First-principles data

Crystal, Space group, Case, Functional, Remark, Result
CuGa4NbTiZn, P4/mmm, -, r2SCAN, -, D_calc 7.72 g cm⁻³; energy relative to competing phases 8 meV atom⁻¹; cohesive energy per atom 3.84 eV atom⁻¹; D(E_F) 0.22 per eV per atom
Y2Ru3Ir, R-3m, (01-15) surface, r2SCAN, -, surface energy γ 2.05 J/m^2
CsY3Te4, R-3m, (0001) surface, r2SCAN+rVV10, -, WF 1.77 eV
AlBe2CuO4, P-3m1, -, r2SCAN+U, -, K_0 204 GPa
Ca2O6SnTi, P2_1/c, -, HSE06, -, calculated min. direct gap 4.96 eV; calculated fundamental gap including spin–orbit effects 4.84 eV
AlMg2O5Sc, R3m, -, r2SCAN, -, D_calc 3.37 g cm⁻³; energy relative to competing phases 59 meV atom⁻¹; cohesive energy per atom 6.07 eV atom⁻¹
CrVO4-type InPO4, Cmcm, -, a search for surface states (r2SCAN), -, calculated total in-gap energy width of surface states 0.19 eV; calculated in-gap extent of occupied surface states above the bulk VBM 0.17 eV; calculated energy depth to which empty surface states extend into the bandgap 0.03 eV
H2N2Ta, R3m, -, r2SCAN+rVV10, -, K_0 90 GPa
B2 ScAl, Pm-3m, -, r2SCAN, -, rms group velocity of electrons at the Fermi energy 5.25 10⁵ m/s; unscreened plasma frequency along a 3.67 eV; ω_p (E ∥ b) 3.67 eV; plasma energy along the c direction 3.67 eV
(111)-oriented AgAl3Au2Ti3 surface, Cmcm, -, r2SCAN, -, surface energy γ 1.32 J/m^2
CCo2Zr4, Fd-3m, -, "r2SCAN, with faces that a learned potential relaxed and DFT didn't", -, formation energy of a 5 nm nanoparticle from MLIP-relaxed slabs (no DFT relaxation) -0.084 eV atom⁻¹
Ti2Fe3Zn, P-3m1, -, r2SCAN, -, net magnetic moment μ 0.66 μ_B/atom
HfPtSn, F-43m, (111) surface, r2SCAN, -, surface energy γ 1.76 J/m^2
Ba8O17Ti4, P1, -, r2SCAN, -, net magnetic moment μ 0.00 μ_B/atom
N9Ta7, P321, -, r2SCAN, -, D_calc 12.88 g cm⁻³; cohesive energy per atom 7.43 eV atom⁻¹; D(E_F) 0.18 per eV per atom
Li8Sr3Ca3CuP3N12, P21, -, "r2SCAN+U ΔSCF, scaled to measurement", -, "estimated E_abs (Ce³⁺, lowest 4f→5d) 1.72 eV"
Y2Si2O7, P21/m, (011) surface, r2SCAN, -, surface energy γ 1.17 J/m^2
2H delafossite AlCuO2, -, -, r2SCAN+U, -, net magnetic moment μ 0.00 μ_B/atom
Ca3Cu4N4Sr, P-4m2, "gap: HSE06, wavelength: 589, thickness: 500", "r2SCAN with independent particles and HSE06's gap, at long wavelengths", -, zero-frequency IPA refractive index n(0) 2.84; Δn(ω→0) in the IPA 0.391
adamite (AsHO5Zn2), -, -, r2SCAN, -, K_0 89 GPa
H8Si9C4O15F6, P1, -, r2SCAN+rVV10, no self-trapped carrier was found, self-trapping energy E_ST of a hole 0.00 eV
In5PaPd, P4/mmm, -, r2SCAN, -, maximum local magnetic moment 0.97 μB; saturation magnetic polarisation J_s 0.00 T; abs((N_↑ − N_↓)/(N_↑ + N_↓)) at E_F 0.00 %; energy of the lowest non-ferromagnetic order relative to the ferromagnetic state -38 meV per magnetic atom
Ni15O32Si8V, R-3m, -, r2SCAN+U, -, net magnetic moment μ 0.00 μ_B/atom
Ba3O9ScTi2, Cmcm, -, r2SCAN, -, net magnetic moment μ 0.00 μ_B/atom
CsZr2N3, I4/mmm, (100) surface, r2SCAN, -, surface energy γ 0.98 J/m^2
CuF5Zn, P2_1/c, -, r2SCAN+U, -, shear modulus G 21 GPa; tensile modulus 57 GPa
O4PaY, I4_1/amd, -, r2SCAN, -, formation enthalpy -4.03 eV atom⁻¹
Si4SrY3, P-1, -, r2SCAN+rVV10, -, formation enthalpy -0.77 eV atom⁻¹
(130)-oriented BiCsTe2 surface, C2/c, -, r2SCAN+rVV10, -, surface energy γ 0.21 J/m^2
K5Pd7Sc5Te19, P3m1, -, r2SCAN+rVV10, -, formation enthalpy -0.94 eV atom⁻¹
LiCu4Mg9BeGa5Te20, I-4, -, r2SCAN+rVV10, -, K_0 45 GPa
Ce2O4Sr, Pnma, -, HSE06, -, calculated bandgap energy 2.02 eV